When Zn2In4Se7S (Pm) is calculated with r²SCANh (remark: doubtful: it includes the strain energy of another functional's geometry), the ΔE_mix vs. R3m ZnIn2S4 and R3m ZnIn2Se4 is 4.123 meV atom⁻¹.